Computed values

Crystal; Case; Functional; Remark; Highest occupied level relative to that of the polar Pca2_1 phase, aligned at the anions [eV]; CBO with respect to the polar Pca21 phase, aligned at the anions [eV]
monoclinic ZrO2 of space group P21/c doped with Al (6.25% of cation sites) and Si (3.12% of cation sites), compensated by vacancies on 1.56% of O sites; fully relaxed Zr29Al2SiO63 supercell, one special quasi-random structure; HSE06 on r2SCAN+rVV10 geometries; "not checked against measurements; the polar phase is strongly distorted; the monoclinic phase is strongly distorted"; 0.03; 0.16
non-polar Pbcn phase of HfO2 with 3.12% of the cations replaced by Ca and 6.25% by Nb; fully relaxed Hf29Nb2CaO64 supercell, one special quasi-random structure; HSE06 on r2SCAN+rVV10 geometries; not checked against measurements; -0.33; 0.22
tetragonal (P42/nmc) phase of ZrO2 doped with Ho on 12.5% of cation sites, with 3.12% of the O sites vacant for charge compensation; fully relaxed Zr28Ho4O62 supercell, one special quasi-random structure; HSE06 on r2SCAN+rVV10 geometries; "not checked against measurements; a more distorted form of the stress-free polar phase is lower; 4f levels left out"; -0.04; 0.57
Sr,Ta co-doped antipolar orthorhombic Pbca Hf0.5Zr0.5O2 with 6.25% Sr and 12.5% Ta on the cation sites; fully relaxed Hf13Zr13Ta4Sr2O64 supercell, one special quasi-random structure; HSE06 on r2SCAN+rVV10 geometries; not checked against measurements; 0.36; -0.15